Simulation summary

* monoclinic C10H20N4O6 (P21/c): r2SCAN+rVV10 H–N nearest-neighbor distance 1.01 Å, H–O nearest-neighbor distance 1.05 Å, C–H nearest-neighbor distance 1.08 Å, C–O nearest-neighbor distance 1.23 Å, C–N nearest-neighbor distance 1.34 Å
* cubic CaAgSb (F-43m): r2SCAN+rVV10 Ag–Sb nearest-neighbor distance 2.93 Å, Ca–Ag nearest-neighbor distance 2.93 Å
* Fr2Np3O8(TeO3)2 (P-1): r2SCAN+U Np–O nearest-neighbor distance 1.78 Å, Te–O nearest-neighbor distance 1.86 Å, Fr–O nearest-neighbor distance 3.08 Å
* C6H18Cl2N18O4Zn (P3): r2SCAN+rVV10 N–H nearest-neighbor distance 1.02 Å, C–H nearest-neighbor distance 1.08 Å, C–N nearest-neighbor distance 1.30 Å, O–Cl nearest-neighbor distance 1.45 Å, Zn–N nearest-neighbor distance 2.05 Å, H–Cl nearest-neighbor distance 2.25 Å
* rhombohedral bismuth orthoborate (R3m): r2SCAN B–O nearest-neighbor distance 1.37 Å, Bi–O nearest-neighbor distance 2.18 Å
* orthorhombic YVFe11 (Imm2): r2SCAN V–Fe nearest-neighbor distance 2.33 Å, Fe–Fe nearest-neighbor distance 2.39 Å, Y–Fe nearest-neighbor distance 3.00 Å
* hexagonal TlAs4O6Br (P6/mmm): r2SCAN+rVV10 As–O nearest-neighbor distance 1.80 Å, Tl–O nearest-neighbor distance 3.11 Å, As–Br nearest-neighbor distance 3.55 Å
* rhombohedral bismuth antimonide (R3m): r2SCAN+rVV10 Bi–Sb nearest-neighbor distance 3.00 Å
* triclinic C18H20Cd2N10O12 (P-1): r2SCAN+rVV10 O–H nearest-neighbor distance 0.97 Å, C–H nearest-neighbor distance 1.08 Å, C–O nearest-neighbor distance 1.24 Å, C–N nearest-neighbor distance 1.32 Å, Cd–N nearest-neighbor distance 2.30 Å
* Sc5S2 (C2/c): r2SCAN Sc–S nearest-neighbor distance 2.57 Å
* trigonal RbMgAcCl6 (P-31c): r2SCAN+rVV10 Mg–Cl nearest-neighbor distance 2.52 Å, Ac–Cl nearest-neighbor distance 2.89 Å, Rb–Cl nearest-neighbor distance 3.23 Å
* Sc6SbSe2S3 (C2/m): r2SCAN Sc–S nearest-neighbor distance 2.57 Å, Sc–Se nearest-neighbor distance 2.78 Å, Sc–Sb nearest-neighbor distance 2.85 Å